compound, symmetry, case, experiment, theory, theoretical electronic band gap [eV]
InGaSSe, "R3m, No. 160", "sheet, number of layers: 4", -, HSE06@PBE, 1.16
(100) Nb2AsP surface, "Imm2, No. 44", film thickness 10.0 Å, -, LDA, 0.00
NiPd, "P-3m1, No. 164", -, -, GGA-PBE, 0.00
Zn2TeS, "P-4m2, No. 115", -, ZnS0.5Te0.5 (alloy): band gap 2.36 eV, GGA-PBEsol, 1.15
GaAlN2, "R-3m, No. 166", -, -, LDA, 2.07
Cd2ZnS2Se, I-4m2, "(100) surface, 6.1 Å film", -, HSE06@PBE, 2.46
Ga4Al3InN8, R-3m, -, -, PBEsol+D3, 1.14
(100) orthorhombic Cu2GeSe3 surface, "Imm2, No. 44", film thickness 7.9 Å, bulk Cu2GeSe3 (Imm2): band gap 0.78 eV (direct), r²SCAN, 0.00